DFT results

Compound; Case; Theory; Remark; Result
amorphous Ga-Zn mixed oxide with a molar Ga-to-Zn ratio of 1:1; "O atom (neighbours Ga at 1.82 Å (which has 4 O), Zn at 1.93 Å (4 O), Zn at 1.97 Å (3 O); 3.02 Å from the defect) at interstitial H (charge -1; as H on metal; nearest metals Zn at 1.6 Å, Zn at 1.8 Å, Ga at 2.8 Å, Zn at 2.9 Å and Zn at 2.9 Å)"; LAK on r²SCAN geometries; "such values missed their lab check; a learned potential made the glass; usually not the lowest form at this charge; the sign means little, as η is near 1"; "nuclear quadrupole coupling constant C_Q of ¹⁷O 3.83 MHz; quadrupolar asymmetry 0.99"
amorphous In-Zn mixed oxide with a molar In-to-Zn ratio of 1:5; "O atom (neighbours Zn at 1.91 Å (which has 2 O), Zn at 2.00 Å (4 O), Zn at 2.09 Å (4 O), In at 2.24 Å (6 O); 2.84 Å from the defect) at an O vacancy (charge 0; the missing O was bonded to 1 In and 3 Zn; nearest metals Zn at 1.3 Å, Zn at 1.5 Å, Zn at 2.1 Å, In at 2.6 Å and In at 3.4 Å)"; r²SCAN; "such values missed their lab check; a learned potential made the glass; includes a lasting rearrangement of the glass"; "nuclear quadrupole coupling constant C_Q of ¹⁷O -1.33 MHz; quadrupolar asymmetry 0.40"
InGaZnO4 with an amorphous structure; "O atom (bonded to 2 In, 1 Ga and 1 Zn; 3.46 Å from the defect) at an O vacancy with one H 4.2 Å away (charge -1; as H on metal; the missing O was bonded to 2 In, 1 Ga and 1 Zn; the metals nearest to the vacant site are In at 1.6 Å, In at 2.0 Å, Zn at 2.2 Å, Ga at 3.3 Å and Ga at 3.4 Å)"; HSE06 on r²SCAN geometries; "such values missed their lab check; a learned potential made the glass; metals trap two of the electrons, and in HSE06 such forms are almost never as stable as charge +1"; nuclear quadrupole coupling constant C_Q of ¹⁷O -2.35 MHz
amorphous In-Ga-Zn oxide (In:Ga:Zn = 1:3:6); "O atom (bonded to 1 In, 1 Ga and 2 Zn; 2.89 Å from the defect) at an O vacancy with one H 2.3 Å away (charge -1; as H on metal; the missing O was bonded to 1 Ga and 3 Zn; the metals nearest to the vacant site are Ga at 1.5 Å, Zn at 1.7 Å, Zn at 1.7 Å, Zn at 2.6 Å and In at 3.4 Å)"; HSE06 on r²SCAN geometries; "such values missed their lab check; a learned potential made the glass; metals trap two of the electrons, and in HSE06 such forms are almost never as stable as charge +1"; nuclear quadrupole coupling constant C_Q of ¹⁷O 2.57 MHz
In2O3 with an amorphous structure; O atom (bonded to 3 In at 2.04 to 2.11 Å) (the higher in coupling of 2 such), sample 7, generated by quenching, no defect introduced; r²SCAN with semicore states; "such values missed their lab check; a learned potential made the glass"; nuclear quadrupole coupling constant C_Q of ¹⁷O 6.19 MHz
amorphous In-Zn oxide (In:Zn = 5:1); "O atom (bonded to 4 In; 3.50 Å from the defect) at an O vacancy (charge +2; the missing O was bonded to 4 In; nearest metals In at 1.8 Å, In at 2.4 Å, In at 2.9 Å, In at 3.0 Å and Zn at 3.2 Å)"; HSE06 on r²SCAN geometries; "such values missed their lab check; a learned potential made the glass"; nuclear quadrupole coupling constant C_Q of ¹⁷O -1.77 MHz
amorphous In-Ga mixed oxide with a molar In-to-Ga ratio of 2:1; "O atom (of a hydroxyl; neighbours In at 2.21 Å (which has 6 O), In at 2.27 Å (5 O), In at 2.33 Å (5 O); H at 0.973 Å; 0.97 Å from the defect) at interstitial H (charge -1; as a hydroxyl; nearest metals In at 2.6 Å, In at 2.6 Å, In at 2.8 Å, In at 2.9 Å and In at 3.3 Å)"; LAK on r²SCAN geometries; "such values missed their lab check; a learned potential made the glass; metals trap two of the electrons, and in HSE06 such forms are almost never as stable as charge +1"; "nuclear quadrupole coupling constant C_Q of ¹⁷O -6.47 MHz; quadrupolar asymmetry 0.45"
amorphous In-Ga oxide (In:Ga = 1:1); O atom (bonded to 2 In and 1 Ga at 1.81 to 2.03 Å), defect-free, quenched sample 7; r²SCAN with semicore states; "such values missed their lab check; a learned potential made the glass"; nuclear quadrupole coupling constant C_Q of ¹⁷O 4.90 MHz
amorphous In-Zn oxide (In:Zn = 2:1); "O atom (bonded to 3 In and 1 Zn; 3.97 Å from the defect) at an O vacancy holding one H (charge -1; as H on metal; the missing O was bonded to 3 In; nearest metals In at 1.7 Å, In at 1.9 Å, In at 2.2 Å, In at 3.3 Å and In at 3.7 Å)"; LAK on r²SCAN geometries; "such values missed their lab check; a learned potential made the glass; it may ionize in a larger cell; metals trap two of the electrons, and in HSE06 such forms are almost never as stable as charge +1; the sign means little, as η is near 1"; nuclear quadrupole coupling constant C_Q of ¹⁷O -3.27 MHz
amorphous In-Ga mixed oxide with a molar In-to-Ga ratio of 1:5; "O atom (bonded to 1 In and 2 Ga; 3.67 Å from the defect) at interstitial H (charge +1; as a hydroxyl; nearest metals Ga at 2.3 Å, Ga at 2.5 Å, Ga at 2.6 Å, Ga at 2.7 Å and Ga at 2.9 Å)"; r²SCAN; "such values missed their lab check; a learned potential made the glass; the sign means little, as η is near 1"; "nuclear quadrupole coupling constant C_Q of ¹⁷O -5.66 MHz; quadrupolar asymmetry 0.99"
amorphous indium gallium zinc oxide with an atomic ratio of In:Ga:Zn = 3:1:1; "O atom (bonded to 2 In and 2 Ga; 3.02 Å from the defect) at an O vacancy holding one H (charge -1; as H on metal; the missing O was bonded to 2 In and 1 Ga; nearest metals In at 2.0 Å, Ga at 2.2 Å, In at 2.3 Å, In at 3.4 Å and Ga at 3.6 Å)"; r²SCAN; "such values missed their lab check; a learned potential made the glass; metals trap two of the electrons, and in HSE06 such forms are almost never as stable as charge +1"; "nuclear quadrupole coupling constant C_Q of ¹⁷O 4.41 MHz; quadrupolar asymmetry 0.53"
amorphous indium gallium zinc oxide with an atomic ratio of In:Ga:Zn = 1:2:1; O atom (bonded to 1 In and 2 Ga at 1.82 to 2.21 Å), sample 6, generated by quenching, no defect introduced; LAK on r²SCAN geometries; "such values missed their lab check; a learned potential made the glass"; nuclear quadrupole coupling constant C_Q of ¹⁷O 4.98 MHz
amorphous In-Ga mixed oxide with a molar In-to-Ga ratio of 1:2; "O atom (bonded to 3 Ga; 3.35 Å from the defect) at interstitial H (charge +1; as a hydroxyl; nearest metals Ga at 2.5 Å, Ga at 2.6 Å, Ga at 2.8 Å, Ga at 2.9 Å and In at 3.1 Å)"; r²SCAN; "such values missed their lab check; a learned potential made the glass; includes a lasting rearrangement of the glass"; "nuclear quadrupole coupling constant C_Q of ¹⁷O 5.57 MHz; quadrupolar asymmetry 0.34"
amorphous In-Ga mixed oxide with a molar In-to-Ga ratio of 3:1; O atom (bonded to 2 In and 1 Ga at 1.85 to 2.25 Å), sample 8, generated by quenching, no defect introduced; LAK on r²SCAN geometries; "such values missed their lab check; a learned potential made the glass"; nuclear quadrupole coupling constant C_Q of ¹⁷O -2.82 MHz
amorphous indium gallium zinc oxide with an atomic ratio of In:Ga:Zn = 2:3:1; O atom (bonded to 3 In and 1 Ga at 1.86 to 2.32 Å), sample 8, generated by quenching, no defect introduced; r²SCAN with semicore states; "such values missed their lab check; a learned potential made the glass"; nuclear quadrupole coupling constant C_Q of ¹⁷O 2.14 MHz
amorphous In-Ga-Zn oxide (In:Ga:Zn = 1:4:1); "O atom (bonded to 1 In and 2 Ga; 2.76 Å from the defect) at an O vacancy holding one H (charge +1; as H on metal; the missing O was bonded to 1 In, 2 Ga and 1 Zn; nearest metals Ga at 1.8 Å, In at 2.3 Å, Ga at 2.8 Å, Zn at 2.9 Å and Zn at 3.2 Å)"; r²SCAN; "such values missed their lab check; a learned potential made the glass"; "nuclear quadrupole coupling constant C_Q of ¹⁷O -3.41 MHz; quadrupolar asymmetry 0.86"
amorphous In-Zn mixed oxide with a molar In-to-Zn ratio of 1:3; "O atom (bonded to 4 Zn; 3.08 Å from the defect) at an O vacancy (charge +2; the missing O was bonded to 1 In and 3 Zn; nearest metals Zn at 2.2 Å, Zn at 2.2 Å, In at 2.6 Å, Zn at 2.6 Å and Zn at 3.5 Å)"; r²SCAN; "such values missed their lab check; a learned potential made the glass"; "nuclear quadrupole coupling constant C_Q of ¹⁷O 3.21 MHz; quadrupolar asymmetry 0.64"
amorphous indium gallium zinc oxide with an atomic ratio of In:Ga:Zn = 3:2:1; O atom (bonded to 4 In at 2.15 to 2.30 Å), sample 7, generated by quenching, no defect introduced; r²SCAN with semicore states; "such values missed their lab check; a learned potential made the glass"; nuclear quadrupole coupling constant C_Q of ¹⁷O -2.38 MHz
amorphous Ga2O3; O atom (bonded to 3 Ga at 1.89 to 2.07 Å), defect-free, quenched sample 6; r²SCAN with semicore states; "such values missed their lab check; a learned potential made the glass"; nuclear quadrupole coupling constant C_Q of ¹⁷O 4.48 MHz
amorphous indium gallium zinc oxide with an atomic ratio of In:Ga:Zn = 5:1:6; "O atom (bonded to 2 In and 1 Zn; 2.97 Å from the defect) at an O vacancy (charge +2; the missing O was bonded to 2 In and 2 Zn; nearest metals Zn at 2.1 Å, In at 2.2 Å, In at 2.3 Å, Zn at 2.4 Å and Zn at 3.2 Å)"; LAK on r²SCAN geometries; "such values missed their lab check; a learned potential made the glass"; nuclear quadrupole coupling constant C_Q of ¹⁷O 4.42 MHz
amorphous Ga-Zn oxide (Ga:Zn = 2:1); "O atom (bonded to 2 Ga and 1 Zn; 2.96 Å from the defect) at an O vacancy holding one H (charge +1; as H on metal; the missing O was bonded to 3 Ga; nearest metals Ga at 1.8 Å, Ga at 1.9 Å, Ga at 2.9 Å, Ga at 3.5 Å and Zn at 3.5 Å)"; LAK on r²SCAN geometries; "such values missed their lab check; a learned potential made the glass"; nuclear quadrupole coupling constant C_Q of ¹⁷O -4.54 MHz
amorphous indium gallium zinc oxide with an atomic ratio of In:Ga:Zn = 2:1:2; O atom (bonded to 1 In, 1 Ga and 2 Zn at 1.80 to 2.23 Å), sample 6, generated by quenching, no defect introduced; r²SCAN with semicore states; "such values missed their lab check; a learned potential made the glass"; nuclear quadrupole coupling constant C_Q of ¹⁷O -2.67 MHz
amorphous Ga-Zn oxide (Ga:Zn = 5:1); "O atom (bonded to 3 Ga; 3.25 Å from the defect) at an O vacancy holding one H (charge -1; as H on metal; the missing O was bonded to 3 Ga; nearest metals Ga at 1.5 Å, Ga at 1.5 Å, Ga at 1.8 Å, Ga at 3.3 Å and Ga at 3.5 Å)"; HSE06 on r²SCAN geometries; "such values missed their lab check; a learned potential made the glass; metals trap two of the electrons"; nuclear quadrupole coupling constant C_Q of ¹⁷O 6.55 MHz
amorphous In-Ga-Zn oxide (In:Ga:Zn = 4:1:1); "O atom (bonded to 3 In; 2.64 Å from the defect) at interstitial H (charge +1; as a hydroxyl; nearest metals In at 2.5 Å, In at 2.5 Å, In at 2.8 Å, In at 3.0 Å and In at 3.3 Å)"; HSE06 on r²SCAN geometries; "such values missed their lab check; a learned potential made the glass"; nuclear quadrupole coupling constant C_Q of ¹⁷O 4.45 MHz
amorphous In-Zn mixed oxide with a molar In-to-Zn ratio of 1:2; "O atom (of a hydroxyl; neighbours Zn at 2.05 Å (which has 4 O), Zn at 2.10 Å (5 O), In at 2.30 Å (6 O); H at 0.969 Å; 0.97 Å from the defect) at interstitial H (charge +1; as a hydroxyl; nearest metals Zn at 2.4 Å, Zn at 2.5 Å, Zn at 2.6 Å, Zn at 2.7 Å and In at 2.7 Å)"; LAK on r²SCAN geometries; "such values missed their lab check; a learned potential made the glass"; "nuclear quadrupole coupling constant C_Q of ¹⁷O -6.66 MHz; quadrupolar asymmetry 0.41"
amorphous In-Zn oxide (In:Zn = 1:1); "O atom (neighbours Zn at 2.10 Å (which has 4 O), In at 2.19 Å (5 O), Zn at 2.21 Å (5 O), In at 2.30 Å (6 O); 2.35 Å from the defect) at an O vacancy (charge +2; the missing O was bonded to 2 In and 2 Zn; nearest metals Zn at 2.1 Å, In at 2.3 Å, Zn at 2.5 Å, In at 3.0 Å and In at 3.6 Å)"; r²SCAN; "such values missed their lab check; a learned potential made the glass; includes a lasting rearrangement of the glass"; "nuclear quadrupole coupling constant C_Q of ¹⁷O 2.46 MHz; quadrupolar asymmetry 0.64"
amorphous Ga-Zn mixed oxide with a molar Ga-to-Zn ratio of 1:5; "O atom (bonded to 1 Ga and 2 Zn; 3.69 Å from the defect) at interstitial H (charge +1; as a hydroxyl; nearest metals Zn at 2.4 Å, Zn at 2.5 Å, Zn at 2.6 Å, Zn at 2.6 Å and Ga at 2.8 Å)"; r²SCAN; "such values missed their lab check; a learned potential made the glass"; "nuclear quadrupole coupling constant C_Q of ¹⁷O 4.92 MHz; quadrupolar asymmetry 0.31"
amorphous indium gallium zinc oxide with an atomic ratio of In:Ga:Zn = 2:1:3; O atom (bonded to 1 Ga and 2 Zn at 1.86 to 1.92 Å), sample 3, generated by quenching, no defect introduced; r²SCAN with semicore states; "such values missed their lab check; a learned potential made the glass"; nuclear quadrupole coupling constant C_Q of ¹⁷O 4.27 MHz
amorphous indium gallium zinc oxide with an atomic ratio of In:Ga:Zn = 4:2:3; "O atom (bonded to 2 In and 1 Zn; to 1 In, 1 Ga and 1 Zn without the defect; 2.52 Å from the defect) at an O vacancy with one H 2.7 Å away (charge -1; as H on metal; the missing O was bonded to 1 In, 1 Ga and 1 Zn; the metals nearest to the vacant site are Zn at 1.8 Å, In at 1.8 Å, In at 2.8 Å, In at 2.9 Å and Ga at 3.1 Å)"; HSE06 on r²SCAN geometries; "such values missed their lab check; a learned potential made the glass; metals trap two of the electrons, and in HSE06 such forms are almost never as stable as charge +1"; nuclear quadrupole coupling constant C_Q of ¹⁷O 1.79 MHz
amorphous In-Ga-Zn oxide (In:Ga:Zn = 1:3:2); "O atom (bonded to 2 Ga and 1 Zn; 2.77 Å from the defect) at interstitial H (charge +1; as a hydroxyl; nearest metals Ga at 2.4 Å, In at 2.6 Å, Ga at 2.7 Å, Zn at 2.9 Å and Ga at 3.2 Å)"; LAK on r²SCAN geometries; "such values missed their lab check; a learned potential made the glass; the sign means little, as η is near 1"; nuclear quadrupole coupling constant C_Q of ¹⁷O -4.32 MHz
amorphous In-Ga-Zn oxide (In:Ga:Zn = 10:1:1); "O atom (bonded to 1 In and 2 Ga; 2.77 Å from the defect) at an O vacancy holding two H (charge 0; as two H on metals; the missing O was bonded to 2 Ga and 1 Zn; nearest metals Ga at 1.6 Å, Ga at 2.1 Å, Zn at 2.1 Å, Ga at 3.2 Å and In at 3.5 Å)"; r²SCAN; "such values missed their lab check; a learned potential made the glass; includes a lasting rearrangement of the glass"; "nuclear quadrupole coupling constant C_Q of ¹⁷O 6.36 MHz; quadrupolar asymmetry 0.03"